{"formula": "a-InGaZnO4 at a low density of 4.75 g/cm³", "case": "O atom (bonded to 1 In, 1 Ga and 1 Zn; to 2 In, 1 Ga and 1 Zn without the defect; 2.68 Å from the defect) at interstitial H (charge -1; as a hydroxyl; nearest metals Ga at 2.5 Å, Zn at 2.5 Å, Ga at 2.9 Å, Zn at 2.9 Å and Zn at 3.2 Å)", "xc": "r²SCAN", "remark": "not checked against measurements; a learned potential made the glass; metals trap two of the electrons, and in HSE06 such forms are almost never as stable as charge +1; includes a lasting rearrangement of the glass; without the cell's charged background, about 0.2 eV higher per unit of positive charge; with the core hole its sign may differ", "O 1s XPS binding energy shift (initial-state approximation) referenced to the mean of all O sites in the defect-free film [eV]": -0.47, "ΔE_B(O 1s, initial state) with respect to the same site in the defect-free cell [eV]": -0.57}